Cr-Ni-Ir compound Cr3NiIr4 (I4/mmm, no. 139), 193Ir Mössbauer spectroscopy by DFT-r2SCAN → quadrupole splitting (Ir) 1.41 mm/s, field gradient Vzz (Ir) 9.11 ×10²¹ V/m², field gradient's asymmetry (Ir) 0.03
BaSrAuAl (R3m), 197Au Mössbauer spectrum by r2SCAN+rVV10 → quadrupole splitting (Au) 2.94 mm/s, field gradient Vzz (Au) 27.7 ×10²¹ V/m², field gradient's asymmetry (Au) 0.00
thallium gold protactinium telluride TlAuPaTe4 (P21/m, no. 11), 197Au Mössbauer spectroscopy by r2SCAN+rVV10 → quadrupole splitting (Au) -2.09 mm/s, field gradient Vzz (Au) -18.0 ×10²¹ V/m², field gradient's asymmetry (Au) 0.77
Zr-Pt-Au compound Zr2Pt3Au3 (R32, no. 155), 197Au Mössbauer spectroscopy by DFT-r2SCAN → quadrupole splitting (Au) -2.85 mm/s, field gradient Vzz (Au) -24.4 ×10²¹ V/m², field gradient's asymmetry (Au) 0.80
Y-Au-Sn compound Y2Au2Sn (P42/mnm, no. 136), 197Au Mössbauer spectroscopy by DFT-r2SCAN → quadrupole splitting (Au) -1.12 mm/s, field gradient Vzz (Au) -10.5 ×10²¹ V/m², field gradient's asymmetry (Au) 0.15
lead magnesium iridium oxide Pb2MgIrO6 (P21/c, no. 14), 193Ir Mössbauer spectroscopy by DFT-r2SCAN → quadrupole splitting (Ir) 0.39 mm/s, field gradient Vzz (Ir) 2.22 ×10²¹ V/m², field gradient's asymmetry (Ir) 0.92
Mg-Au-Sn compound Mg8AuSn2 (Immm, no. 71), 197Au Mössbauer spectroscopy by DFT-r2SCAN → quadrupole splitting (Au) -1.00 mm/s, field gradient Vzz (Au) -9.02 ×10²¹ V/m², field gradient's asymmetry (Au) 0.52
Sr-Ag-Au-Ga compound Sr2Ag3AuGa4 (P-4m2, no. 115), 197Au Mössbauer spectroscopy by DFT-r2SCAN → quadrupole splitting (Au) 0.63 mm/s, field gradient Vzz (Au) 5.92 ×10²¹ V/m², field gradient's asymmetry (Au) 0.00
Sc-Ir-Al compound Sc8IrAl2 (Immm, no. 71), 193Ir Mössbauer spectroscopy by DFT-r2SCAN → quadrupole splitting (Ir) -4.52 mm/s, field gradient Vzz (Ir) -28.8 ×10²¹ V/m², field gradient's asymmetry (Ir) 0.33
Mn-Ni-Ir compound MnNi2Ir (I-4m2, no. 119), 193Ir Mössbauer spectroscopy by DFT-r2SCAN → quadrupole splitting (Ir) 0.08 mm/s, field gradient Vzz (Ir) 0.51 ×10²¹ V/m², field gradient's asymmetry (Ir) 0.00
La3NiIr2Zn3 (P-62m), 193Ir Mössbauer spectrum by DFT-r2SCAN → quadrupole splitting (Ir) 2.80 mm/s, field gradient Vzz (Ir) 18.2 ×10²¹ V/m², field gradient's asymmetry (Ir) 0.00
Ca2Pd3AuGa4 (P-4m2), 197Au Mössbauer spectrum by DFT-r2SCAN → quadrupole splitting (Au) 1.21 mm/s, field gradient Vzz (Au) 11.4 ×10²¹ V/m², field gradient's asymmetry (Au) 0.00
La-Ru-Ir-Pd compound La8RuIrPd2 (P2/m, no. 10), 193Ir Mössbauer spectroscopy by DFT-r2SCAN → quadrupole splitting (Ir) -3.69 mm/s, field gradient Vzz (Ir) -21.5 ×10²¹ V/m², field gradient's asymmetry (Ir) 0.84
LaNiIrSnP (P4/nmm, no. 129), 193Ir Mössbauer spectroscopy by DFT-r2SCAN → quadrupole splitting (Ir) 0.09 mm/s, field gradient Vzz (Ir) 0.60 ×10²¹ V/m², field gradient's asymmetry (Ir) 0.00
Pt-Ag-Au compound Pt2AgAu (C2/m, no. 12), 197Au Mössbauer spectroscopy by DFT-r2SCAN → quadrupole splitting (Au) 0.80 mm/s, field gradient Vzz (Au) 7.22 ×10²¹ V/m², field gradient's asymmetry (Au) 0.51
Sc-Rh-Au-Zn compound ScRhAuZn (I-4m2, no. 119), 197Au Mössbauer spectroscopy by DFT-r2SCAN → quadrupole splitting (Au) 1.55 mm/s, field gradient Vzz (Au) 14.6 ×10²¹ V/m², field gradient's asymmetry (Au) 0.00